Simulation summary

Task: estimate the r2SCAN result for Bi2O2S (Pnnm).
Answer: ε_elec from r2SCAN 9.23

Q: What does anisotropic Eliashberg theory in PBEsol give for SrPtSb (P-6m2)?
A: The Tc (aniso. Eliashberg) is 1.1 K.